A Ti–F defect pair (TiHf–FO) in HfO4Si (I41/amd) (charge -1, spin 1, about Cs symmetry, nucleus: Si with 4 O at 1.61 to 1.64 Å, 3.61 Å from the atom with the most spin) was studied in HSE06, where its net spin within the atom's Voronoi cell equals 0.003 electrons, its p-orbital spin population in the atom's PAW sphere equals 0.001 electrons and its d-orbital spin population in the atom's PAW sphere equals 0.001 electrons.

Hf on La's site next to Hf on La's site in hexagonal La2O3 (P-3m1) (charge +1, spin 1/2, about C1 symmetry, nucleus: La with 7 O at 2.40 to 2.85 Å, 5.08 Å from the atom with the most spin) was studied in DD-PBE0 on HSE06 geometries (remark: this charge is never the stable one), where its net spin within the atom's Voronoi cell equals 0.050 electrons.

Within DD-PBE0 on HSE06 geometries, a H–Ti defect pair (H_i–Ti_Hf) in HfO4Zr (Pc) (polar orthorhombic phase, Hf and Zr in alternate (001) planes, charge -3, spin 1, about C1 symmetry, nucleus: Hf with 7 O at 2.04 to 2.28 Å, 3.53 Å from the atom with the most spin) is found to have a net spin within the atom's Voronoi cell of 0.002 electrons.

Within DD-PBE0 on HSE06 geometries, a Si–La defect pair (SiHf–LaHf) in monoclinic HfO2 (charge 0, spin 1/2, about C1 symmetry, nucleus: Hf with 7 O at 2.01 to 2.27 Å, 2.14 Å from the atom with the most spin) (remark: a lower, rearranged state exists) is found to have a net spin within the atom's Voronoi cell of -0.014 electrons.